First-principles data

According to rev-vdW-DF2, an antiparallel bilayer of PtSe2 sliding from AbC AcB to AbC BaC stacking (at -2% biaxial strain, sites lettered from the bottom, anions in capitals) (remark: not checked against measurements) has a cell parameter a (kept at the isolated-layer value, including the applied strain) of 3.639 Å, a Δ(V_vac,top − V_vac,bottom) of -161.9 mV, a switchable vertical polarization in 2D (half the absolute difference in areal dipole density between the two states) of 0.717 pC/m, a 2D elastic coefficient C11 for an individual layer of 74.2 N/m and a 2D elastic coefficient C12 for an individual layer of 23.8 N/m.